## ordered Hf$_{0.5}$Zr$_{0.5}$O$_2$ [Pc], Mg-Ta pair ($\mathrm{Mg_{Hf}}$–$\mathrm{Ta_{Hf}}$), polar orthorhombic phase, Hf and Zr in alternate (001) planes, charge -2, spin 1/2, about C1 symmetry, nucleus: Zr with 7 O at 2.04 to 2.27 Å, 3.41 Å from the atom with the most spin
PBEsol on HSE06 geometries results
remark: hardly checked against measurements for such a metal; the isotropic part lacks core polarization
axial ⁹¹Zr hyperfine coupling b (A∥ = a + 2b): -0.84 MHz

## monoclinic ZrO$_2$, Cl-Ga pair ($\mathrm{Cl_{O}}$–$\mathrm{Ga_{Zr}}$), charge +1, spin 1/2, on the O site with 3 Zr at a mean 2.09 Å, about C1 symmetry, nucleus: Zr with 7 O at 2.05 to 2.30 Å, 2.05 Å from the atom with the most spin
DD-PBE0 on HSE06 geometries results
remark: this charge is never the stable one; the isotropic part lacks core polarization
axial ⁹¹Zr hyperfine coupling b (A∥ = a + 2b): -0.62 MHz